Computed values

ordered Hf0.5Zr0.5O2 (Pc), Y–H complex (Y_Hf–H_i), ordered alloy, lowest-energy configuration for each charge state by hybrid DFT (HSE06) (remark: not checked against measurements) → change in defect formation energy at -1.5% volumetric strain under hydrostatic deformation, charge state 0 163 meV, change in defect formation energy at +1.5% volumetric strain under hydrostatic deformation, charge state 0 -158 meV, E_form(ε_biax = -2%) − E_form(ε_biax = 0), (001) plane, q = 0 284 meV, E_form(ε_biax = +2%) − E_form(ε_biax = 0), (001) plane, q = 0 -247 meV, ΔE^f (q = 0, σ ∥ [100], ε = -1%) 42 meV, ΔE^f (q = 0, σ ∥ [100], ε = +1%) -37 meV
rock-salt MgO with 1 Nb for Mg and 3 Li for Mg in 16 formula units, lowest arrangement found, stress-free, space group Fmm2 by r2SCAN+rVV10 (remark: not checked against measurements) → largest O displacement magnitude u_max from ideal positions 0.14 Å
amorphous ternary oxide containing indium and zinc in a mole ratio of 1 to 3, Zn atom (bonded to 4 O at 1.93 to 2.04 Å), sample 7, generated by quenching, no defect introduced by HSE06 on r2SCAN geometries (remark: such values missed their lab check; a learned potential made the glass) → C_Q(⁶⁷Zn) 17.2 MHz
IrSi (Pnma), P diffusing interstitially, host Si pushed off its site and replaced by P in the relaxed initial state by r2SCAN+rVV10 on rescaled r2SCAN geometries (remark: not checked against measurements; the lowest interstitial has a host atom off its site, which may take a high barrier to reach; in the undisturbed crystal it would dissolve less, bind to vacancies more strongly and perhaps move faster; one hop wasn't confirmed by a DFT saddle, so a barrier may be higher) → diffusion barrier along [010] without ZPE correction 1.34 eV, activation energy for migration parallel to [010] including r2SCAN zero-point energy 1.32 eV